DFT results

According to PET-OMAD-S (machine-learned potential), Ca2 Ga1 Sb1 (Amm2) has a shear modulus (VRH average) of 23.21 GPa, an aggregate Young's modulus Y (VRH) of 58.53 GPa, an isotropic Poisson ratio (VRH) of 0.261, an isotropic aggregate V_P of 4.139 km/s, a transverse wave speed c_T in a polycrystalline solid of 2.355 km/s and a θ_D from elastic constants of 260.0 K.

At the PET-MAD-S 1.6 (machine-learned potential) level, Al4P3As (Cm) shows a shear modulus (VRH average) of 45.56 GPa and an aggregate Young's modulus Y (VRH) of 114.0 GPa.

According to DFT (PBEsol), ordered AlP0.5Sb0.5 (P3m1) has a shear modulus (VRH average) of 33.94 GPa, an aggregate Young's modulus Y (VRH) of 86.82 GPa, an elastic stiffness c11 of 114.8 GPa, an elastic stiffness c12 of 44.09 GPa, an elastic stiffness c13 of 33.81 GPa and an elastic stiffness c33 of 136.7 GPa.

At the DFT (PBEsol) level, Ga1 In2 Sb3 (P3m1) shows a shear modulus (VRH average) of 22.68 GPa, an aggregate Young's modulus Y (VRH) of 58.26 GPa, an elastic stiffness c11 of 78.11 GPa, an elastic stiffness c12 of 29.55 GPa, an elastic stiffness c13 of 25.77 GPa and an elastic stiffness c33 of 86.50 GPa.

At the DFT (PBE) level, ordered MgSn0.75Si0.25N2 (R3m) (remark: doubtful) shows a shear modulus (VRH average) of 57.88 GPa, an aggregate Young's modulus Y (VRH) of 149.6 GPa, an elastic stiffness c11 of 225.0 GPa, an elastic stiffness c12 of 86.03 GPa, an elastic stiffness c13 of 56.47 GPa and an elastic stiffness c33 of 231.8 GPa.

At the EAM (force field) level, Co1 Ni1 Pt1 (P3m1) shows a shear modulus (VRH average) of 57.77 GPa, an aggregate Young's modulus Y (VRH) of 157.1 GPa, an elastic stiffness c11 of 288.1 GPa, an elastic stiffness c12 of 155.8 GPa, an elastic stiffness c13 of 129.4 GPa and an elastic stiffness c33 of 280.6 GPa.

At the PET-OMat-S (machine-learned potential) level, Co2 Ni1 Pt1 Si4 (Pm) shows a shear modulus (VRH average) of 78.37 GPa, an aggregate Young's modulus Y (VRH) of 205.3 GPa and an isotropic Poisson ratio (VRH) of 0.310.

At the GFN1-xTB (tight binding) level, InGa2As3 (I-4m2) shows a shear modulus (VRH average) of 23.22 GPa, an aggregate Young's modulus Y (VRH) of 61.79 GPa, an elastic stiffness c11 of 97.66 GPa, an elastic stiffness c12 of 35.17 GPa, an elastic stiffness c13 of 49.69 GPa and an elastic stiffness c33 of 83.02 GPa.

At the GFN1-xTB (tight binding) level, In6AlGaN8 (Cm) shows a shear modulus (VRH average) of 32.70 GPa, an aggregate Young's modulus Y (VRH) of 86.51 GPa, a highest phonon frequency at q = 0 for the cell used in the calculation of 471.6 cm⁻¹ and a mixing energy relative to In3GaN4 and In3AlN4 in the Pm structure of -6.522 meV atom⁻¹.

At the MACE-MPA-0 (machine-learned potential) level, Ba2 O4 Sn1 (Pbam) shows a shear modulus (VRH average) of 35.65 GPa, an aggregate Young's modulus Y (VRH) of 92.95 GPa, a highest phonon frequency at q = 0 for the cell used in the calculation of 528.9 cm⁻¹, an isotropic Poisson ratio (VRH) of 0.304, an isotropic aggregate V_P of 4.541 km/s and a transverse wave speed c_T in a polycrystalline solid of 2.411 km/s.

According to MACE-MPA-0+D3(BJ) (machine-learned potential), Ba4SeS7 (P1) has a shear modulus (VRH average) of 10.76 GPa, an aggregate Young's modulus Y (VRH) of 29.49 GPa, a highest phonon frequency at q = 0 for the cell used in the calculation of 448.4 cm⁻¹, a mixing energy relative to BaSe2 and BaS2 in the C2/c structure of 10.34 meV atom⁻¹, an isotropic Poisson ratio (VRH) of 0.370 and an isotropic aggregate V_P of 3.636 km/s.

According to PET-OMat-S (machine-learned potential), PdAu4 (C2/m) has a shear modulus (VRH average) of 20.46 GPa and an aggregate Young's modulus Y (VRH) of 58.57 GPa.

According to PET-OMat-S (machine-learned potential), Ag1 Cu5 Sn2 (Amm2) has a shear modulus (VRH average) of 29.89 GPa and an aggregate Young's modulus Y (VRH) of 81.33 GPa.

At the PET-MAD-S 1.6 (machine-learned potential) level, Ga4 Li2 Pt1 Rh1 (R-3m) shows a shear modulus (VRH average) of 25.94 GPa, an aggregate Young's modulus Y (VRH) of 71.55 GPa, an elastic stiffness c11 of 175.4 GPa, an elastic stiffness c12 of 73.44 GPa, an elastic stiffness c13 of 48.35 GPa and an elastic stiffness c33 of 198.0 GPa.

According to MACE-MPA-0 (machine-learned potential), CoNiGeSi (P21/m) has a shear modulus (VRH average) of 71.75 GPa and an aggregate Young's modulus Y (VRH) of 186.4 GPa.

At the PET-MAD-S 1.6 (machine-learned potential) level, C1 Mo1 W1 (I-4m2) shows a shear modulus (VRH average) of 141.1 GPa, an aggregate Young's modulus Y (VRH) of 365.6 GPa, an elastic stiffness c11 of 617.9 GPa, an elastic stiffness c12 of 133.0 GPa, an elastic stiffness c13 of 179.9 GPa and an elastic stiffness c33 of 467.1 GPa.

At the DFT (LDA) level, ordered In0.75Ga0.25Sb (P-43m) (remark: doubtful) shows a shear modulus (VRH average) of 16.13 GPa, an aggregate Young's modulus Y (VRH) of 43.56 GPa, a highest phonon frequency at q = 0 for the cell used in the calculation of 190.7 cm⁻¹, an isotropic Poisson ratio (VRH) of 0.350, a H_V (empirical estimate) of 2.435 GPa and an isotropic aggregate V_P of 3.473 km/s.

According to vdW-DF, ZnCd3O4 (P-43m) has a shear modulus (VRH average) of 21.78 GPa, an aggregate Young's modulus Y (VRH) of 60.77 GPa, a mixing energy relative to ZnO and CdO in the F-43m structure of 16.70 meV atom⁻¹, an isotropic Poisson ratio (VRH) of 0.395, an isotropic aggregate V_P of 4.608 km/s and a transverse wave speed c_T in a polycrystalline solid of 1.920 km/s.

At the PET-OMAD-S+D3(BJ) (machine-learned potential) level, In4Ga4AsP7 (Pm) shows a shear modulus (VRH average) of 35.52 GPa, an aggregate Young's modulus Y (VRH) of 91.93 GPa, a highest phonon frequency at q = 0 for the cell used in the calculation of 372.2 cm⁻¹, a mixing energy relative to InGaAs2 and InGaP2 in the Amm2 structure of 0.824 meV atom⁻¹, an isotropic Poisson ratio (VRH) of 0.294 and a H_V (empirical estimate) of 5.364 GPa.

At the DFT (PBEsol) level, As1 In3 P2 (Cm) shows a shear modulus (VRH average) of 29.71 GPa, an aggregate Young's modulus Y (VRH) of 76.97 GPa, an isotropic Poisson ratio (VRH) of 0.295 and a H_V (empirical estimate) of 4.487 GPa.

At the PET-OMat-S (machine-learned potential) level, ordered NbAs0.5P0.5 (Imm2) shows a shear modulus (VRH average) of 95.44 GPa, an aggregate Young's modulus Y (VRH) of 241.6 GPa, an isotropic Poisson ratio (VRH) of 0.266, an isotropic aggregate V_P of 6.486 km/s, a transverse wave speed c_T in a polycrystalline solid of 3.663 km/s and a θ_D from elastic constants of 471.5 K.

According to Stillinger-Weber (force field), ordered Zn0.25Cd0.75S (P-43m) has a shear modulus (VRH average) of 38.56 GPa, an aggregate Young's modulus Y (VRH) of 96.48 GPa, a mixing energy relative to CdS and ZnS in the F-43m structure of 16.88 meV atom⁻¹, an isotropic Poisson ratio (VRH) of 0.251, an isotropic aggregate V_P of 4.978 km/s and a transverse wave speed c_T in a polycrystalline solid of 2.870 km/s.

According to PET-MAD-S 1.6 (machine-learned potential), ZrTi5N6 (C2/m) has a shear modulus (VRH average) of 147.9 GPa and an aggregate Young's modulus Y (VRH) of 368.7 GPa.

According to PET-OMat-S (machine-learned potential), Mo1 O9 Te1 W1 (P3m1) has a shear modulus (VRH average) of 122.7 GPa, an aggregate Young's modulus Y (VRH) of 304.7 GPa and a highest phonon frequency at q = 0 for the cell used in the calculation of 985.7 cm⁻¹.